Task: estimate the PBEsol result for La<sub>3</sub>SnO (Pm-3m, no. 221) (+1.6% equibiaxial strain in (001)).
Answer: volume 25 Å³/atom

Task: estimate the AM05 result for YV2Ga2 (I4/mmm).
Answer: volume 17 Å³/atom

Q: What does rVV10 give for TiVS<sub>2</sub>Se<sub>2</sub> (P-3m1, no. 164)?
A: The volume is 20 Å³/atom.

Q: What does revTPSS give for TiRuFeGe (F-43m, no. 216) (uniaxially strained by +3% along [001])?
A: The volume is 13 Å³/atom.